Computed values

r²SCAN+rVV10 gives a free-standing Hf0.5Zr0.5O2 slab (parent phase: polar orthorhombic Pca21, orientation: (011), cation layers: 8) ([001] polar axis, Hf and Zr on alternating atomic planes, adsorption of 3 H2O per face plus transfer of 1 H⁺ from the positive to the negative face in each 37 Å² cell) (remark: the same calculation in HSE06 missed its lab check; some molecules are loosely bound and turn easily; sensitive to the arrangement of H; the k-mesh can miss a band edge) an ionisation energy (from the bulk band edge, polarization's negative face) of 6.69 eV.
HSE06 on r²SCAN+rVV10 geometries gives a slab model of the antipolar orthorhombic Pbca HfO2 (100) surface (free-standing, 6 cation layers) (-3% biaxially strained bare slab, indexed to a 10.0 × 5.2 × 5.0 Å cell) (remark: not checked against measurements; it may have no barrier to the lower form; only metastable; the k-mesh can miss a band edge) an ionisation energy (face with the higher vacuum level) of 8.49 eV, an ionisation energy (face with the lower vacuum level) of 8.43 eV, an electron affinity (face with the higher vacuum level) of 3.22 eV and an electron affinity (face with the lower vacuum level) of 3.16 eV.
HSE06 on r²SCAN+rVV10 geometries gives a free-standing (111) film of 3 cation layers cut from non-polar orthorhombic (Pbcn) ZrO2 (indexed on a 5.0 × 5.6 × 5.2 Å cell, bare) (remark: not checked against measurements; the Pbcn crystal isn't quite a minimum; it may have no barrier to the lower form; only metastable; the k-mesh can miss a band edge) an ionisation energy (face with the higher vacuum level) of 7.84 eV, an ionisation energy (face with the lower vacuum level) of 7.34 eV, an electron affinity (face with the higher vacuum level) of 2.89 eV, an electron affinity (face with the lower vacuum level) of 2.40 eV and a calculated band gap (counting any surface states) of 4.95 eV.